DFT results

With r2SCAN meta-GGA, we obtain for ScHfNi2 [Fm-3m] a C11 of 209 GPa, a C12 of 107 GPa and a C44 of 51.9 GPa.
Calculations on (NH4)4(HTeOF3)(HTeSO5F3)(SO4) [P1] with r2SCAN+rVV10 yield a C11 of 40.9 GPa, a C12 of 20.0 GPa, a C13 of 16.2 GPa, a C22 of 54.5 GPa, a C23 of 21.4 GPa and a C33 of 34.8 GPa.
Calculations on SmNiGa2 [Cmmm] with r2SCAN meta-GGA yield a C11 of 191 GPa, a C12 of 56.8 GPa, a C13 of 56.2 GPa, a C22 of 209 GPa, a C23 of 65.5 GPa and a C33 of 160 GPa.
Calculations on CoNi [Pmmn] with r2SCAN meta-GGA yield a C11 of 373 GPa, a C12 of 135 GPa, a C13 of 164 GPa, a C22 of 431 GPa, a C23 of 134 GPa and a C33 of 360 GPa.
Calculations on BaMgGe [P4/nmm] with r2SCAN meta-GGA yield a C11 of 80.0 GPa, a C12 of 10.8 GPa, a C13 of 21.8 GPa, a C33 of 51.1 GPa, a C44 of 20.2 GPa and a C66 of 37.6 GPa.
Calculations on RbAlAs2O7 [P-1] with r2SCAN meta-GGA yield a C24 of 17.8 GPa, a C25 of -4.9 GPa, a C26 of -19.1 GPa, a C34 of 16.2 GPa, a C35 of -16.6 GPa and a C36 of -9.4 GPa.
With r2SCAN+U, we obtain for BaCr(AsO4)2 [C2/m] a C46 of -6.9 GPa.
With r2SCAN meta-GGA, we obtain for YPS4 [I4_1/acd] a C11 of 66.0 GPa, a C12 of 31.9 GPa, a C13 of 27.8 GPa, a C33 of 98.9 GPa, a C44 of 27.0 GPa and a C66 of 25.3 GPa.
Calculations on BaAu2SiS4 [I222] with r2SCAN+rVV10 yield a C11 of 95.5 GPa, a C12 of 37.0 GPa, a C13 of 23.8 GPa, a C22 of 40.9 GPa, a C23 of 28.0 GPa and a C33 of 57.0 GPa.
Calculations on Ba2Cu3MgF14 [P-1] with r2SCAN meta-GGA yield a C45 of -0.6 GPa, a C46 of -1.3 GPa and a C56 of -6.8 GPa.
With r2SCAN meta-GGA, we obtain for AgAu6Ga [Amm2] a C11 of 170 GPa, a C12 of 118 GPa, a C13 of 113 GPa, a C22 of 158 GPa, a C23 of 133 GPa and a C33 of 173 GPa.
Calculations on charge-disproportionated CaFeO3 with r2SCAN+U yield a C11 of 281 GPa, a C12 of 122 GPa, a C13 of 120 GPa, a C22 of 267 GPa, a C23 of 108 GPa and a C33 of 298 GPa.
Calculations on BaAgNiF6 [C2] with r2SCAN+U yield a C11 of 81.7 GPa, a C12 of 50.8 GPa, a C13 of 47.6 GPa, a C22 of 92.2 GPa, a C23 of 48.1 GPa and a C33 of 66.1 GPa.
With r2SCAN meta-GGA, we obtain for CaAu6Zn6 [Immm] a C11 of 153 GPa, a C12 of 82.0 GPa, a C13 of 76.7 GPa, a C22 of 202 GPa, a C23 of 91.9 GPa and a C33 of 141 GPa.
Calculations on W4Mn [I4/m] with r2SCAN meta-GGA yield a C16 of 0.9 GPa.
With r2SCAN meta-GGA, we obtain for MgTiRhPd [F-43m] (remark: elastically unstable) a C11 of 139 GPa, a C12 of 166 GPa and a C44 of 64.9 GPa.